DFT results

BrCs2KO (No. 123) was studied in GGA-PBEsol (remark: without LO-TO splitting), where its highest zone-center phonon equals 239 cm⁻¹.